DFT results

compound & symmetry & functional & result \\
\hline
TmAgSi & P-62m & r²SCAN & shear modulus μ 63.8 GPa; modulus of elasticity in tension 158 GPa; ν 0.24; mass per unit volume 8.79 g/cc; K 101 GPa; universal elastic anisotropy (AU) 0.11 \\
Cu2Ag & I4/mmm & r²SCAN & Im ε_inter at ħω = 0.5 eV 20; Im ε_inter at ħω = 0.75 eV 9.3; Im ε_inter at ħω = 1 eV 7.5; Im ε_inter at ħω = 1.25 eV 3.5; Im ε_inter at ħω = 1.5 eV 2.4; Im ε_inter at ħω = 2 eV 5.4 \\